Within GGA-PBE, Al$_2$GaPAs$_2$ (space group Imm2) is found to have a formation energy of -0.47 eV/atom.